[PBE0-D3(BJ)//ωB97X-D3(BJ)] gaseous MoO2(OiPr)⁻, singlet, anion of: isopropoxodioxomolybdenum: triplet energy relative to the singlet (without ZPE) = 0.12 eV
[harmonic transition-state theory on r2SCAN+rVV10//rev-vdW-DF2] dissociation of adsorbed CO2 into CO* and O* on Si-terminated TaSi2(10-12) (remark: the same calculation in rev-vdW-DF2 missed its lab check on barriers): log10 of the reaction probability per incident gas molecule at 300 °C = -1.1
[scalar-relativistic CCSD(T)] He–Ar pair (neutral atoms, isolated), head-on approach along the lowest potential curve found, at the stated c.m. energy (remark: the same calculation in r2SCAN missed its lab check on noble gases' repulsion below 80 eV): closest-approach distance at 1 eV = 1.872 Å, closest-approach distance at 3 eV = 1.576 Å, closest-approach distance at 10 eV = 1.226 Å, closest-approach distance at 30 eV = 0.862 Å, closest-approach distance at 100 eV = 0.548 Å, closest-approach distance at 300 eV = 0.359 Å
[r²SCAN] gallium mononitride, arsenic-on-nitrogen substitution paired with a phosphorus-on-nitrogen substitution (AsN–PN), charge +2, C1 symmetry, local vibrational mode: the 2nd highest of 2, in a phonon gap (remark: its lab check passed, but had no case like this): vibrational frequency in the harmonic approximation = 448 1/cm
[HSE06] α-quartz silicon(IV) oxide in P3221, aluminum-on-silicon substitution paired with an arsenic-on-silicon substitution (AlSi–AsSi), charge +1, spin 1/2, about C1 symmetry, nucleus: O with 1 Si at 1.60 Å and 1 Al at 1.68 Å, 2.77 Å from the atom with the most spin (remark: HSE06, which gave the structure, may spread the hole too far): smallest-magnitude principal value of the ¹⁷O hyperfine tensor = 8.05 MHz, ¹⁷O principal hyperfine coupling constant (middle by magnitude) = 8.40 MHz, principal component of A(¹⁷O) with the largest absolute value = -31.0 MHz, A_iso^core(¹⁷O) = 10.9 MHz
[HSE06 at r2SCAN's lattice] 4H-SiC in P63mc, interstitial C next to interstitial N, 4H polytype, charge -1, C1 symmetry: N–C bond length at the defect = 1.443 Å, ⟨d(C–C)⟩ over 2 C neighbors of the defect C = 1.530 Å
[ωB97M-V//ωB97X-D3(BJ)] the gas-phase dissociative electron attachment e⁻ + AlMe3(NHMe2) → AlMe2(NHMe2)⁻ + CH3 (remark: not checked against measurements): thermochemical threshold at 0 K = 3.53 eV
[r2SCAN+rVV10] bare m-HfO2(-111), reaction HfCl4 → HfCl3* + Cl* (dissociative adsorption), 1.31 nm² supercell: ZPE shift of the forward reaction barrier, from the adsorbed state = 0.00 eV, ZPE contribution to the saddle-point energy relative to the separated reactants = 0.03 eV, change in zero-point energy on adsorption, before reaction = 0.03 eV, zero-point correction to ΔE_rxn, from the separated reactants to the product = 0.04 eV
[HSE06 band edges on the r2SCAN+rVV10 line-up] shorted SrRuO3(001)/PbTiO3(001)/SrRuO3(001) MFM stack (tetragonal P4mm ferroelectric, RuO2 electrode termination), thickness 21 cation planes, terminated by PbO, SrRuO3 in the cubic perovskite structure strained to match the ferroelectric, abrupt junctions, single-domain state (remark: this method missed its lab check; carriers spilled into the film in r2SCAN+rVV10, so barriers and fields reflect a pinned band edge, not the interface): electron barrier height for polarization directed away from the interface = 1.85 eV, φ_Bn at the interface where P points from the film into the electrode = 0.44 eV, hole Schottky barrier height with polarization pointing away from the interface = 1.05 eV, hole injection barrier at the electrode to which the polarization points = 2.46 eV
[transition-state theory on rev-vdW-DF2//r2SCAN+rVV10] a-Si3N4 slab terminated by NH2 (4.3 nm⁻²) and NH (4.3 nm⁻²), reaction N-H* + HfCp(OMe)3 → N-Hf(C5H5)(OMe)2* + MeOH (HfCp(OMe)3 = (cyclopentadienyl)trimethoxohafnium), at a gas pressure of 10 Pa, in a 1.16 nm² simulation cell (remark: this method missed its lab check on sticking probabilities; its edge-sharing tetrahedra may be unusually reactive; one patch of a glass that a learned potential made; the slab has a lower form): Arrhenius activation energy for reaction from the adsorbed state (250 °C) = 0.54 eV, lg(k/s⁻¹) for the reaction starting from the adsorbed state, 250 °C = 8.0, base-10 logarithm of the reverse rate coefficient in s⁻¹ at 250 °C = 12.9, log10 of the fraction of impinging molecules that react at 250 °C = -6.0
[r2SCAN ΔSCF on r2SCAN+rVV10 geometries] bare TiN(100) surface, Pt atom (bonded to 4 C, and to Ti of the surface) of intact adsorbed Pt(MeCp)Me3, surface coverage 0.86 nm⁻² (remark: its lab check passed, but had no case like this; partly dissociated, with a bond stretched by over 18%; its calibration, in a metal, may not carry over; less sure for a transition metal in a compound): Pt 4f7/2 core-level binding energy (CLBE, Fermi-level reference, aligned to one measured peak) = 72.81 eV
[rev-vdW-DF2] subsurface interstitial N under the Cu(111) surface, 2.0 N atoms/nm², most stable site up to 2.15 Å deep: N height above the topmost atoms of the clean surface = -0.76 Å, shortest N–Cu distance = 1.88 Å, net charge on nitrogen (Bader partitioning) = -1.10 e
[r2SCAN+rVV10] short-circuited Ag/BaTiO3/Ag heterostructure (tetragonal P4mm film, all layers (001)-oriented), 17 cation planes thick, ending in BaO, fcc Ag strained to fit the film, abrupt single-domain model (remark: not checked against measurements; sensitive to the k-mesh): electric field across the film thickness (negative when opposing the polarisation) = -2.4 MV/cm
[PBEsol (partly with r2SCAN force constants) + T-matrix and Boltzmann transport] cubic diindium trioxide, beryllium-on-indium substitution (BeIn), Be_In with charge -1, C2 host site, relaxed off-site configuration, phonon scattering by free carriers ignored (remark: the same calculation in r2SCAN missed its lab check on dopants that give free carriers; the defect's scattering is probably a little low): phonon thermal conductivity at room temperature and a defect density of 1 × 10¹⁷ cm⁻³ = 12.8 W m⁻¹ K⁻¹, κ_lat(300 K) at a defect concentration of 1×10¹⁸ cm⁻³ = 12.8 W m⁻¹ K⁻¹, k_L (300 K, defect conc. 1e19 cm⁻³) = 12.5 W m⁻¹ K⁻¹, phononic thermal conductivity at room temperature with 1 × 10²⁰ defects per cubic centimeter = 10.7 W m⁻¹ K⁻¹, κ_lat(300 K) at a defect concentration of 1×10²¹ cm⁻³ = 6.32 W m⁻¹ K⁻¹
[PBEsol on r2SCAN geometries] Ir3Ta in Pm-3m, complex stacking fault (CSF) on (111), displacement vector 1/6[11-2] (remark: the same calculation in r2SCAN missed its lab check): planar fault energy = 834 mJ/m²
[BEEF-vdW on rescaled rev-vdW-DF2 geometries] one I atom filling a monovacancy 4.2 Å beneath the Ru(0001) surface (remark: the same calculation in rev-vdW-DF2 missed its lab check on pure metals): substitution energy of I for Ru (I referenced to gas-phase HI minus ½ H2, Ru to solid Ru) = 3.65 eV
[r²SCAN] amorphous Ga-Zn-O with Ga:Zn = 1:2, Ga atom (neighbours O at 1.86, 1.87, 1.96 and 2.23 Å; nearest metal Zn at 2.87 Å; 1.9 Å from the defect) with the most spin in its sphere at an O vacancy (charge +1; the missing O was bonded to 2 Ga and 1 Zn; nearest metals Zn at 1.8 Å, Ga at 1.9 Å, Ga at 2.3 Å, Zn at 2.8 Å and Ga at 3.4 Å) (remark: a learned potential made the glass; it may ionize in a larger cell; this form is never the stable one in HSE06): s-projected atomic spin population (PAW sphere) = 0.073 electrons, p-electron spin moment of the atom within its PAW sphere = 0.070 electrons, d-orbital spin population in the atom's PAW sphere = 0.015 electrons
[PBE0-D3(BJ)//ωB97X-D3(BJ)] the gas-phase dissociative ionization e⁻ + Rh(PH3) → Rh⁺ + PH3 + 2 e⁻ (remark: not checked against measurements; an atom's spin-orbit lowering may be too small): thermochemical threshold at 0 K = 9.33 eV
[r2SCAN on r2SCAN+rVV10 geometries] amorphous Al2O3 with 7.2 OH groups/nm², C atom (bonded to 3 H and C; one of 2 alike) of intact adsorbed HNEt2, surface coverage 0.90 nm⁻² (remark: one small patch, and a learned potential made the glass; the surface is metastable, as it has a lower form): ground-state partial charge on C from Bader analysis = 0.01 e, q_Bader(C) with the core hole (hole charge included) = -1.10 e, Bader electron gain ΔN of the adsorbate in response to core ionization (overestimates the transferred charge) = 0.08, range of initial-state C 1s core-level shifts among like atoms (max − min) = 0.20 eV
[r2SCAN+rVV10] free-standing (110)-oriented anatase TiO2 film (I41/amd, 6 cation layers thick), clean slab (remark: this method missed its lab check): deviation of the cation interplanar spacing d_1,2 from its bulk value (planes indexed from the surface, averaged over the two film surfaces) = -44.2 %, deviation of the cation interplanar spacing d_2,3 from its bulk value (planes indexed from the surface, averaged over the two film surfaces) = 31.3 %, deviation of the cation interplanar spacing d_3,4 from its bulk value (planes indexed from the surface, averaged over the two film surfaces) = -25.8 %
[r2SCAN+rVV10] bare NiSi(010), in the setting Pnma, whose b is the shortest axis, C atom (bonded to H and 2 C, and to Ni of the surface) of intact adsorbed acetylacetone (enol), coverage 0.89 per nm² (remark: the thin slab distorts; the surface is metastable, as it has a lower form): d(C–H) = 1.09 Å, shortest C-C bond distance = 1.38 Å, largest bonded C–C distance = 1.51 Å, length of the C-Ni bond to the substrate = 2.16 Å, vertical position with respect to the top non-H surface atom prior to adsorption = 2.1 Å
[r²SCAN] amorphous In-Ga oxide (In:Ga = 2:1), In atom (bonded to 6 O; 3.09 Å from the defect) at an O vacancy holding two H (charge +2; as one H on metal and a hydroxyl; the missing O was bonded to 4 In; nearest metals In at 2.1 Å, In at 2.2 Å, In at 2.3 Å, In at 2.6 Å and In at 3.6 Å) (remark: such values missed their lab check, which had only other elements; a learned potential made the glass): ¹¹⁵In quadrupolar coupling constant C_Q = -164 MHz, asymmetry parameter of the nuclear quadrupole interaction = 0.38
[PBE0-D3(BJ)//ωB97X-D3(BJ)] gaseous Mo(CO)(PH3), name: carbonyl(phosphine)molybdenum (remark: a ground state's spin is unsure; the neutral has a lower form): ΔE_elec (quintet − triplet) = 0.07 eV
[LAK on r2SCAN geometries] In-Ga-Zn oxide (amorphous, 1:4:1 metal atomic ratio), In atom (neighbours O at 2.03, 2.16 and 2.25 Å; nearest metal Ga at 2.83 Å; 2.94 Å from the defect) with the most spin in its sphere at an O vacancy holding one H (charge 0; as H on metal; the missing O was bonded to 3 Ga; nearest metals Ga at 1.8 Å, Ga at 2.0 Å, Ga at 2.3 Å, In at 2.9 Å and Zn at 3.1 Å) (remark: a learned potential made the glass; the structure isn't a minimum in HSE06; this form is never the stable one in HSE06): s-projected atomic spin population (PAW sphere) = 0.166 electrons, p-electron spin moment of the atom within its PAW sphere = 0.087 electrons, d-orbital spin population in the atom's PAW sphere = 0.000 electrons
[r2SCAN with HSE06 band edges] CuAu-I Ga0.5Al0.5As, manganese-on-gallium substitution (MnGa), ordered alloy, under the most favorable growth conditions for the defect, Δμ_Mn = -0.51 eV and Δμ_Ga = -0.39 eV relative to the elemental phases (remark: the defect may not keep this charge in a larger cell; not checked against measurements): defect formation energy of the -2 charge state for E_F at the valence band edge = 4.21 eV
[r²SCAN] In-Ga-Zn oxide (amorphous, 5:1:3 metal atomic ratio), O atom (bonded to 3 In and 1 Zn; 3.51 Å from the defect) at interstitial H (charge -1; as a hydroxyl; nearest metals Zn at 2.4 Å, Zn at 2.5 Å, In at 2.5 Å, In at 2.9 Å and In at 3.3 Å) (remark: such values missed their lab check; a learned potential made the glass; it may ionize in a larger cell; metals trap two of the electrons, and in HSE06 such forms are almost never as stable as charge +1; includes a lasting rearrangement of the glass): ¹⁷O C_Q = 1.76 MHz, asymmetry parameter of the nuclear quadrupole interaction = 0.27
[transition-state theory on r2SCAN+rVV10] clean W(110), reaction APTES → Si(OEt)2(C3H8N)* + OEt* (APTES = (3-aminopropyl)triethoxysilane), at a gas pressure of 10 Pa, in a 1.13 nm² simulation cell (remark: this method missed its lab check on sticking probabilities): base-10 logarithm of the reverse rate coefficient in s⁻¹ at 250 °C = 2.2, log10 of the fraction of impinging molecules that react at 250 °C = 0.0
[PBEsol ΔSCF on r2SCAN+rVV10 geometries] H/Si(100)-(2×1) (1 ML, one H per dimer atom), N atom (in C6H19AlN3; bonded to H, 2 C and Al) of reacted Al(NMe2)3 (turned into C6H19AlN3 (with H from the slab, on Si)), surface coverage 0.85 nm⁻² (remark: its lab check passed, but had no case like this; other products may be lower): N 1s XPS binding energy referred to the vacuum level of the surface before adsorption and calibrated to a single measured peak = 405.54 eV
[rev-vdW-DF2//r2SCAN+rVV10] hydroxylated β-Ga2O3(010) slab with terminal and bridging OH densities of 5.8 and 5.8 nm⁻², respectively, plus 5.8 adsorbed HCl per nm², 1.37 nm² supercell (remark: a rebuilt layer, which a real surface needn't reach): vacuum level shift relative to the unmodified surface, referenced to the electrostatic potential deep in the slab = 0.28 eV
[RPBE ΔSCF on r2SCAN+rVV10 geometries] clean Mo(110), C atom (in C12H11Mo; bonded to H and 2 C, and to 2 Mo of the surface) of reacted Mo(C6H6)2 (split into C12H11Mo (on Mo) and H (on Mo)), surface coverage 0.89 nm⁻² (remark: not checked against measurements; other products may be lower): core-level C 1s binding-energy shift (relative to C bonded to H, 2 C and Mo in gaseous Mo(C6H6)2, after adding the adsorbate-free surface's work function) = -0.98 eV
[PBE0-D3(BJ)/SMD//B3LYP-D4 with no outer waters] aqueous conversion of [Si(C2O4)2(H2O)2] (octahedral, singlet, ligand bound by 4 carboxyl O) to [Si(C2HO4)(C2O4)(OH)(H2O)2] (octahedral, singlet, ligand bound by 3 carboxyl O, protonated at carboxyl O), balanced by liquid water; ligand, in any protonation state: oxalate (remark: not checked against measurements): ΔG°(25 °C) = 24.3 kJ mol⁻¹
[BEEF-vdW on rescaled rev-vdW-DF2 geometries] B in place of one Co atom 0.2 Å below the Al/Co-terminated CoAl(110) surface (remark: the same calculation in rev-vdW-DF2 missed its lab check on pure metals): B-for-Co substitutional energy with μ(B) = E(BH3, gas) − (3/2)E(H2, gas) and μ(Co) = E(FM bulk Co) per atom = 0.74 eV